Sr2Ag3AlSn4 (space group C222), Eu substituting for Sr, 1 in 6 by SOGGA (remark: doubtful: it includes the strain energy of another functional's geometry) -> substitution energy 0.0 eV
CaNiSiGe2 (space group I4mm), (100) surface, 4.2 Å film by MACE-MPA-0 (machine-learned potential) -> surface energy γ 0.7 J m⁻²
Co3Si (space group I4/mmm), (100) surface, 7.1 Å film by DFT-PBEsol -> electronic DOS in a window of about ±0.2 eV centered on the Fermi energy 1.370 states/eV per atom, spin polarization near the Fermi level -62.09 %, maximum spin magnetic moment on a single atom 1.758 Bohr magnetons
In4CdP4Se (space group R3m) by PET-OMat-S (machine-learned potential) (remark: without LO-TO splitting) -> highest-frequency Γ mode without LO–TO splitting 312 cm-1